DFT results

## Ti2TcOs intermetallic [Fm-3m, no. 225]
r²SCAN results
shear modulus: 105 GPa
Young's modulus: 274 GPa

## Cu2MgO4 [I41/amd]
r²SCAN+U results
volume: 11 Å³/atom